When H2 adsorbed on methylated amorphous SiO2 (a model of SiOCH), with 2.8 Si-CH3 and 1.4 OH per nm², carrying the product of Mo(CO)6 → Mo(CO)5* + CO (surface cell area 1.45 nm², p = 10 Pa) is calculated with transition-state theory on ωB97M-V//r2SCAN+rVV10 (remark: not checked against measurements; one patch of a glass that a learned potential made; the slab may have a lower form), the log10 of the equilibrium fractional coverage by the intact molecule, ignoring reactions (250 °C) is -7.1. We ran transition-state theory on r2SCAN+rVV10 on (1-ethyl-1,4-cyclohexadiene)(ethylbenzene)ruthenium adsorbed on bare amorphous HfO₂ substrate (surface cell area 1.19 nm², p = 10 Pa) (remark: one patch of a glass that a learned potential made) and found that its log10 of the equilibrium fractional coverage by the intact molecule, ignoring reactions (250 °C) is 0.0. When bis(ethylcyclopentadienyl)ruthenium adsorbed on a full inhibitor layer of octylphosphonic acid (bound by OctPO3H2 + NH2* → PC8H18O3* + NH3; 4.3 per nm²), less one molecule per cell, on a-Si₃N₄ slab terminated by NH₂ (4.3 nm⁻²) and NH (4.3 nm⁻²) (surface cell area 1.16 nm², p = 10 Pa) is calculated with transition-state theory on ωB97M-V//r2SCAN+rVV10 (remark: not checked against measurements; one patch of a glass that a learned potential made; the reference layer relaxed to a lower form; the slab has a lower form; with estimated vibrations), the log10 of the equilibrium fractional coverage by the intact molecule, ignoring reactions (250 °C) is -8.1. We ran transition-state theory on optB88-vdW//r2SCAN+rVV10 on bis(ethylcyclopentadienyl)ruthenium adsorbed on bare cubic TaN(100), distorted (1.54 nm² cell, gas at 10 Pa) (remark: not checked against measurements; a structure isn't fully relaxed; its electronic state is in doubt; the ideal slab's distortion is peculiar to this cell) and found that its log10 of the equilibrium fractional coverage by the intact molecule, ignoring reactions (250 °C) is -3.6. We ran transition-state theory on rev-vdW-DF2//r2SCAN+rVV10 on tetrakis(dimethylamido)hafnium adsorbed on a full inhibitor layer of 1-hexene (bound by BuCHCH2 → C6H11* + ½ H2; 3.4 per nm²), less one molecule per cell, on clean (110) facet of W (surface cell area 1.48 nm², p = 10 Pa) (remark: not checked against measurements; with estimated vibrations) and found that its log10 of the equilibrium fractional coverage by the intact molecule, ignoring reactions (250 °C) is -8.5. When HfCl4 adsorbed on a full inhibitor layer of aniline (bound by aniline → C6H6N* + H*; 1.7 per nm²) on clean RuO₂(110) surface (surface cell area 1.18 nm², p = 10 Pa) is calculated with transition-state theory on r2SCAN+rVV10 (remark: not checked against measurements; r2SCAN+rVV10's magnetism here may be an artefact; with estimated vibrations), the log10 of the equilibrium fractional coverage by the intact molecule, ignoring reactions (250 °C) is 0.0. We ran transition-state theory on optB88-vdW//r2SCAN+rVV10 on tricarbonyl(trimethylenemethane)ruthenium adsorbed on a full inhibitor layer of aniline (bound by aniline → C6H6N* + H*; 3.6 per nm²) on adsorbate-free (111) surface of CoSi₂ whose outermost trilayer is Si-Co-Si (surface cell area 1.10 nm², p = 10 Pa) (remark: not checked against measurements; with estimated vibrations) and found that its log10 of the equilibrium fractional coverage by the intact molecule, ignoring reactions (250 °C) is -7.0. When TiI4 adsorbed on a full inhibitor layer of butanethiol (bound by BuSH → C4H9S* + ½ H2; 5.7 per nm²), less one molecule per cell, on clean (0001) facet of Ru (surface cell area 1.57 nm², p = 10 Pa) is calculated with transition-state theory on optB88-vdW//r2SCAN+rVV10 (remark: not checked against measurements; the adsorbed precursor is ionized, so this holds only at about one per cell; with estimated vibrations), the log10 of the equilibrium fractional coverage by the intact molecule, ignoring reactions (400 °C) is -5.9. When bis(cyclopentadienyl)ruthenium adsorbed on Mo(110), with half a layer of O in threefold hollows (2×1) (1.12 nm² cell, gas at 10 Pa) is calculated with transition-state theory on rev-vdW-DF2//r2SCAN+rVV10 (remark: not checked against measurements), the log10 of the equilibrium fractional coverage by the intact molecule, ignoring reactions (250 °C) is -6.6. When TiI4 adsorbed on a full inhibitor layer of aniline (bound by aniline → C6H6N* + ½ H2; 4.5 per nm²), less one molecule per cell, on clean TiN(100) surface (surface cell area 1.78 nm², p = 10 Pa) is calculated with transition-state theory on rev-vdW-DF2//r2SCAN+rVV10 (remark: not checked against measurements; its electronic state is in doubt; with estimated vibrations), the log10 of the equilibrium fractional coverage by the intact molecule, ignoring reactions (400 °C) is -10.1. When HfCl4 adsorbed on a full inhibitor layer of butanethiol (bound by BuSH → C4H9S* + ½ H2; 6.5 per nm²) on clean NiAl(110) surface (surface cell area 0.92 nm², p = 10 Pa) is calculated with transition-state theory on optB88-vdW//r2SCAN+rVV10 (remark: not checked against measurements; with estimated vibrations), the log10 of the equilibrium fractional coverage by the intact molecule, ignoring reactions (250 °C) is -9.1. We ran transition-state theory on rev-vdW-DF2//r2SCAN+rVV10 on H2O adsorbed on a full inhibitor layer of CF3COOH (bound by CF3COOH → C2O2F3* + ½ H2; 6.1 per nm²) on bare Cu(111) (1.48 nm² cell, gas at 10 Pa) (remark: r2SCAN+rVV10 missed its lab check on layers' densities and losses; includes a rearrangement of the surface) and found that its log10 of the equilibrium fractional coverage by the intact molecule, ignoring reactions (250 °C) is -6.2.